DFT results

formula; system; method; remark; result
the reaction SiH3CH3* → SiH2CH3* + H* on Si-terminated MnP-type RhSi(011) (axes b < a < c) precovered with 8.8 Cl per nm²; 1.58 nm² cell; rev-vdW-DF2; -; "d_TS(Si-H), breaking bond 1.82 Å; ν_imag of the transition state (magnitude, slab frozen) 416 cm⁻¹; Bader charge on the adsorbate in the transition state (net) 0.40 e"
SiH3N(CH3)2* → SiH2N(CH3)2* + H* on the Mo/Si-terminated (110) surface of tetragonal MoSi2; -; rev-vdW-DF2; -; "d_TS(Si-H), breaking bond 1.92 Å; ν_imag of the transition state (magnitude, slab frozen) 54 cm⁻¹; Bader charge on the adsorbate in the transition state (net) -0.38 e; zero-point energy correction to the forward activation energy 0.00 eV"
elementary step Si2H6* → SiH3SiH2* + H* on the Si termination of NbSi2(10-12) at 6.5 nm⁻² Br precoverage; slab cell with a surface area of 1.53 nm²; rev-vdW-DF2; "the saddle has no imaginary mode on a rigid slab; the surface itself rearranges; DFT didn't follow the whole path"; "d_TS(Si-H), breaking bond 1.84 Å; Bader charge on the adsorbate in the transition state (net) -0.43 e; zero-point energy correction to the forward activation energy -0.06 eV"
dissociation of SiH3N(CH3)2* into SiH2N(CH3)2* and H* on the Si-terminated NiSi2(111) surface precovered with 15.6 Si atoms/nm²; slab cell with a surface area of 1.15 nm²; rev-vdW-DF2; "the surface itself rearranges; the layer rearranges into a lower form than its reference; a lower path, on which other bonds change too, may exist"; "d_TS(Si-H), breaking bond 1.89 Å; ν_imag of the transition state (magnitude, slab frozen) 489 cm⁻¹; Bader charge on the adsorbate in the transition state (net) -0.83 e; zero-point energy correction to the forward activation energy -0.14 eV"
dissociation of adsorbed Si2H6 into adsorbed SiH3SiH2 and H on Co/Si-terminated CoSi(100) at a preadsorbed Si coverage of 13.7 nm⁻²; slab cell with a surface area of 1.17 nm²; rev-vdW-DF2; -; "d_TS(Si-H), breaking bond 1.72 Å; ν_imag of the transition state (magnitude, slab frozen) 390 cm⁻¹; Bader charge on the adsorbate in the transition state (net) -0.26 e; zero-point energy correction to the forward activation energy -0.08 eV"
decomposition of SiH2I2* into SiHI2* and H* over Si/Ti-terminated TiSi2(131) in the C54 phase (lattice constants ordered a < b < c); -; rev-vdW-DF2; it probably has a faster way to split; "d_TS(Si-H), breaking bond 2.12 Å; ν_imag of the transition state (magnitude, slab frozen) 692 cm⁻¹; Bader charge on the adsorbate in the transition state (net) -1.02 e; zero-point energy correction to the forward activation energy -0.09 eV"
Si2H6* → SiH3SiH2* + H* on Ni/Si-terminated NiSi(111) with 1.9 (Cp) per nm² already adsorbed; slab cell with a surface area of 1.54 nm²; rev-vdW-DF2; getting through the layer probably has a higher barrier; "d_TS(Si-H), breaking bond 1.91 Å; ν_imag of the transition state (magnitude, slab frozen) 117 cm⁻¹; Bader charge on the adsorbate in the transition state (net) -0.44 e; zero-point energy correction to the forward activation energy -0.07 eV"
SiH2Br* → SiHBr* + H* on the Si-terminated Mo5Si3(110) surface; -; rev-vdW-DF2; -; "d_TS(Si-H), breaking bond 2.77 Å; ν_imag of the transition state (magnitude, slab frozen) 627 cm⁻¹; Bader charge on the adsorbate in the transition state (net) -0.75 e; zero-point energy correction to the forward activation energy -0.07 eV"
surface step SiH4* + Cl* → SiH3* + HCl* on the Si-terminated (112) surface of tetragonal WSi2 with 8.0 pre-adsorbed Cl per nm²; slab cell with a surface area of 1.24 nm²; rev-vdW-DF2; "the layer has a lower arrangement that the search missed; the barrier may be too high, as the path starts above the reactants' lowest state; the surface itself rearranges; the layer rearranges into a higher form than its reference, and a lower one may exist; may include a further rebuilding of the surface"; "d_TS(Si-H), breaking bond 1.83 Å; H-Cl bond length in the transition state (forming bond) 1.65 Å; ν_imag of the transition state (magnitude, slab frozen) 822 cm⁻¹; Bader charge on the adsorbate in the transition state (net) -0.21 e; zero-point energy correction to the forward activation energy -0.08 eV"
bond-breaking step SiH4* → SiH3* + H* on iodine-precovered molybdenum (110), 6.2 I nm⁻²; slab cell with a surface area of 1.12 nm²; rev-vdW-DF2; the saddle is mainly another motion than the bond's breaking; "d_TS(Si-H), breaking bond 1.55 Å; ν_imag of the transition state (magnitude, slab frozen) 53 cm⁻¹; Bader charge on the adsorbate in the transition state (net) -0.09 e; zero-point energy correction to the forward activation energy -0.04 eV"
reaction SiHCl3* → SiCl3* + H* on Si-terminated CoSi2(111) precovered with 2.7 Me-amd per nm²; 1.49 nm² cell, Me-amd: N,N'-dimethylacetamidinate; rev-vdW-DF2; "the layer has a lower arrangement that the search missed; the barrier may be too low, as DFT didn't follow the whole path"; "d_TS(Si-H), breaking bond 1.77 Å; ν_imag of the transition state (magnitude, slab frozen) 614 cm⁻¹; Bader charge on the adsorbate in the transition state (net) -0.51 e; zero-point energy correction to the forward activation energy -0.14 eV"